Simulation summary

crystal  functional  remark  bond strength (BDE, 0 K) [eV]
the gas-phase dissociation ZrCl2(OH) → ZrCl2 + OH  ωB97M-V//ωB97X-D3(BJ)  not checked against measurements  5.70